Computed values

Manganese as a solute on the (111) face of Cu (No. 225) (unreconstructed vicinal (557), A-type steps, 12.4 Å terraces, Mn substituting for a step-edge Cu atom, one per 7.6 Å of step length) was studied in PBEsol, where its height relative to the unrelaxed step edge equals -0.02 Å, its lateral offset from the unrelaxed step edge toward the lower terrace equals 0.00 Å and its nearest Mn–Cu separation equals 2.54 Å.
The N adatom on the (110) surface of Mo (No. 229) (step-site N bonded to 1 edge plus 2 terrace Mo neighbors, non-reconstructed (5 4 -1) slab, steps ∥ [1-11], 11.5 Å terraces, 8.1 Å of step per adsorbate) was studied in PBEsol, where its height relative to the unrelaxed step edge equals 1.03 Å, its lateral offset from the unrelaxed step edge toward the lower terrace equals -1.64 Å and its nearest N–Mo separation equals 1.94 Å.
Within PBEsol, the N adatom on the (0001) surface of Ru (No. 194) (dense-packed B step with triangular microfacets, non-reconstructed (01-19) vicinal with an A-B-A-B step sequence and 10.5 Å mean step spacing, step-site N* bound to 2 Ru_edge, one every 8.1 Å of step) is found to have a height relative to the unrelaxed step edge of 0.96 Å, a lateral offset from the unrelaxed step edge toward the lower terrace of 0.48 Å and a nearest N–Ru separation of 1.82 Å.
Adsorbed atomic H on the (111) surface of Pt (Fm-3m) (unreconstructed, with the A step (close-packed, with a square microfacet), on the vicinal (557) surface with terraces 13.6 Å wide, one H per 8.3 Å of step, with H at the step, in an fcc hollow, bonded to 2 Pt of the terrace and 1 Pt of the step's edge) was studied in PBEsol, where its height relative to the unrelaxed step edge equals 0.91 Å, its lateral offset from the unrelaxed step edge toward the lower terrace equals -1.78 Å and its nearest H–Pt separation equals 1.86 Å.